amorphous SiO2 with 4.1 OH per nm², band of the Mo-Cl stretch of Cl bonded to Mo (one mode per cell) at the reacting site after the step O-H* + O-MoCl4* → (O)2MoCl3* + HCl (earlier: MoCl5 binds at O-H and loses Cl as HCl), 1.5 nm² cell by r2SCAN+rVV10 (remark: one small patch, and a learned potential made the glass; the product may have lower forms) => mean bond length ⟨r⟩ of the stretching bonds 2.262 angstrom, Cartesian spring constant between the bonded atoms along the internuclear axis 14.4 eV/Å²